Simulation summary

Compound  Symmetry  System  measured  Theory  Remark  Energy of formation [eV per atom]
HfS8SiTi2  Pmmm  (1,1) superlattice  -  PBE  doubtful: it includes the strain energy of another functional's geometry  -0.99
MnP-type PdSi  -  -  formation enthalpy -54 kJ/mol  PBE  -  -0.52
ordered CdS0.75Se0.25  Amm2  -  -  PET-OMat-S (machine-learned potential)  -  -0.64
InGaTe2  -  sheet  -  PET-OMAD-S+D3(BJ) (machine-learned potential)  -  -0.10
Ag2AlInTe4  I-4  1 + 1 superlattice  -  PBEsol  doubtful: it includes the strain energy of another functional's geometry  -0.24
GeS3SiTe  P1  (1,1) superlattice  -  PET-MAD-S 1.6+D3(BJ) (machine-learned potential)  -  -0.49
Zr2TaNbC2N2  Pc  2 + 2 superlattice  -  PBEsol  -  -1.24
Ni2PAs  P-6m2  -  -  PET-OMat-S (machine-learned potential)  -  -0.33
AlMoN2  P3m1  -  -  PBEsol  doubtful  -0.69
cubic Ag2O  -  -  formation enthalpy -30.59 kJ/mol (298.15 K)  r2SCAN  doubtful  -0.18
calcite-type BO3Sc  -  -  -  PBEsol  -  -3.11
ordered Cd0.5Mg0.5Te  I-42d  -  -  PBE  doubtful: it includes the strain energy of another functional's geometry  -0.64
BaO6SnSrTi  P4mm  (1,1) superlattice  -  SevenNet-l3i5 (machine-learned potential)  -  -2.65
ordered Cd0.5Hg0.5Te  P3m1  -  -  PBEsol+D3(BJ)+SOC  doubtful: it includes the strain energy of another functional's geometry  -0.15
In4AlGaN6  Pc  2 + 2 superlattice  -  PET-OMAD-S+D3(BJ) (machine-learned potential)  -  -0.33
Co3Fe  Pmm2  -  -  PBE  -  0.05